Calculated properties

compound, space group, system, method, remark, result
wurtzite ZnO, P63mc, Ga on Zn's site next to Mg on Zn's site, DFT-HSE06, -, "complex binding energy ((Ga_Zn-Mg_Zn)⁺ formed from Ga_Zn⁺ + Mg_Zn⁰, energy cost of separating the pair) -0.01 eV"
wurtzstannite Cu₂HgGeS₄, -, "H interstitial (Hᵢ), defect formation energy minimized over growth conditions", r²SCAN with HSE06 band edges, -, ΔEf(q = +1) with the Fermi energy at the VBM 0.96 eV; ΔEf(q = -1) with the Fermi energy at the VBM 2.97 eV
bixbyite Sc₂O₃, -, Mg–vacancy defect pair (Mg_Sc–V_Sc), DFT-HSE06, Mg_Sc–v_Sc(-4) may not be converged, (4−/−) defect level above the top of the valence band 2.16 eV; (4−/−) defect level below the bottom of the conduction band 3.54 eV
ordered Ga₀.₁₂₅Al₀.₈₇₅N, "Cm, #8", "antisite N on the Al sublattice (N_Al), 4b (0.25 0.25 0.5), allowed μi giving the lowest defect E_form", r²SCAN with HSE06 band edges, further charges may be stable, ΔEf(q = +2) with the Fermi energy at the VBM 5.76 eV; ΔEf(q = +1) with the Fermi energy at the VBM 6.83 eV; ΔEf(q = 0) with the Fermi energy at the VBM 9.22 eV; ΔEf(q = -1) with the Fermi energy at the VBM 11.98 eV; ΔEf(q = -2) with the Fermi energy at the VBM 15.93 eV; ΔEf(q = -3) with the Fermi energy at the VBM 19.84 eV